Simulation summary

1. Fe2USi2 (100) surface in I4/mmm, 3.9 Å slab: DFT (LDA) (remark: doubtful: it includes the strain energy of another functional's geometry) surface energy 2.01 J/m²
2. Cu2BaP4 (010) surface in Fddd, 10.0 Å slab: hybrid DFT (HSE06) (remark: doubtful: it includes the strain energy of another functional's geometry) surface energy 0.70 J/m²